{"compound": "AgCaAsO4", "space_group": "Cmcm", "method": "G0W0@r2SCAN (with r2SCAN's spin-orbit coupling added)", "theoretical minimum direct band gap (G0W0+SOC) [eV]": 4.62, "theoretical G0W0+SOC direct–fundamental gap difference [eV]": 0.96}
{"compound": "ordered Mg0.75Zn0.25O", "space_group": "Pm-3m", "method": "G0W0@r2SCAN (with r2SCAN's spin-orbit coupling added)", "theoretical minimum direct band gap (G0W0+SOC) [eV]": 6.41, "theoretical G0W0+SOC direct–fundamental gap difference [eV]": 1.27}
{"compound": "K2NaGaP2", "space_group": "Ibam", "method": "G0W0@r2SCAN (with r2SCAN's spin-orbit coupling added)", "theoretical minimum direct band gap (G0W0+SOC) [eV]": 2.47, "theoretical G0W0+SOC direct–fundamental gap difference [eV]": 0.00}
{"compound": "Ag2HgSnSe2S2", "space_group": "C2", "method": "G0W0@r2SCAN (with r2SCAN's spin-orbit coupling added)", "theoretical minimum direct band gap (G0W0+SOC) [eV]": 0.54, "theoretical G0W0+SOC direct–fundamental gap difference [eV]": 0.00}
{"compound": "AuZnRbS2", "space_group": "Cmme", "method": "G0W0@r2SCAN (with r2SCAN's spin-orbit coupling added)", "theoretical minimum direct band gap (G0W0+SOC) [eV]": 3.03, "theoretical G0W0+SOC direct–fundamental gap difference [eV]": 0.06}
{"compound": "Ca3Ga2N4", "space_group": "C2/c", "method": "G0W0@r2SCAN (with r2SCAN's spin-orbit coupling added)", "theoretical minimum direct band gap (G0W0+SOC) [eV]": 3.48, "theoretical G0W0+SOC direct–fundamental gap difference [eV]": 0.00}
{"compound": "Ag2KSbS4", "space_group": "I-42m", "method": "G0W0@r2SCAN (with r2SCAN's spin-orbit coupling added)", "theoretical minimum direct band gap (G0W0+SOC) [eV]": 2.31, "theoretical G0W0+SOC direct–fundamental gap difference [eV]": 0.94}
{"compound": "Ti2CdMgO6", "space_group": "R3", "method": "G0W0@r2SCAN (with r2SCAN's spin-orbit coupling added)", "theoretical minimum direct band gap (G0W0+SOC) [eV]": 5.42, "theoretical G0W0+SOC direct–fundamental gap difference [eV]": 0.17}
{"compound": "GaZn3AgS5", "space_group": "P1", "method": "G0W0@r2SCAN (with r2SCAN's spin-orbit coupling added)", "theoretical minimum direct band gap (G0W0+SOC) [eV]": 3.06, "theoretical G0W0+SOC direct–fundamental gap difference [eV]": 0.00}
{"compound": "AlBiO3", "space_group": "Pcca", "method": "G0W0@r2SCAN (with r2SCAN's spin-orbit coupling added)", "theoretical minimum direct band gap (G0W0+SOC) [eV]": 3.96, "theoretical G0W0+SOC direct–fundamental gap difference [eV]": 0.11}
{"compound": "zinc orthoarsenite", "space_group": "Pbam", "method": "G0W0@r2SCAN (with r2SCAN's spin-orbit coupling added)", "theoretical minimum direct band gap (G0W0+SOC) [eV]": 5.90, "theoretical G0W0+SOC direct–fundamental gap difference [eV]": 0.00}
{"compound": "Ruddlesden–Popper Zr2Ba3O7", "method": "G0W0@r2SCAN (with r2SCAN's spin-orbit coupling added)", "theoretical minimum direct band gap (G0W0+SOC) [eV]": 5.40, "theoretical G0W0+SOC direct–fundamental gap difference [eV]": 0.18}